r2SCAN+rVV10 gives AuPO3 [Pmma, orthorhombic] an elastic shear modulus of 19 GPa and a Young's modulus of 49 GPa.

DFT-r2SCAN gives manganese iron boride (Mn2Fe21B6) [Fm-3m, cubic] an elastic shear modulus of 82 GPa and a Young's modulus of 210 GPa.

DFT-r2SCAN predicts that Ti3NbC3N [Pm-3m, cubic] has an elastic shear modulus of 213 GPa and a Young's modulus of 512 GPa.

r2SCAN+rVV10 gives indium tantalum molybdenum nitride (InTa7Mo2N10) [P-6m2, hexagonal] an elastic shear modulus of 192 GPa and a Young's modulus of 478 GPa.